Calculated properties

DFT (r2SCAN) gives Lu4SbSe3 (I4/mmm) an elastic constant C33 of 209.1 GPa, an elastic constant C44 of 21.20 GPa, a Poisson's ratio (Hill average) of 0.295, a longitudinal speed of sound in a polycrystal of 3.842 km/s, a transverse speed of sound in a polycrystal of 2.073 km/s and an elastic Debye temperature of 240.0 K. SOGGA gives tetragonal Al₅NbRh (No. 123) an elastic constant C33 of 254.0 GPa, an elastic constant C44 of 82.31 GPa, a Poisson's ratio (Hill average) of 0.274, a longitudinal speed of sound in a polycrystal of 6.883 km/s, a transverse speed of sound in a polycrystal of 3.841 km/s and an elastic Debye temperature of 506.4 K. DFT-PBEsol gives rhombohedral Pb₅Pt₂ (No. 166) an elastic constant C33 of 79.46 GPa, an elastic constant C44 of 25.14 GPa, a Poisson's ratio (Hill average) of 0.386, a longitudinal speed of sound in a polycrystal of 2.694 km/s, a transverse speed of sound in a polycrystal of 1.160 km/s and an elastic Debye temperature of 131.2 K. DFT (LDA) predicts that LaOs2Ga2C (P4/mmm) has an elastic constant C33 of 296.3 GPa, an elastic constant C44 of 90.31 GPa, a Poisson's ratio (Hill average) of 0.249, a longitudinal speed of sound in a polycrystal of 5.417 km/s, a transverse speed of sound in a polycrystal of 3.132 km/s and an elastic Debye temperature of 415.2 K.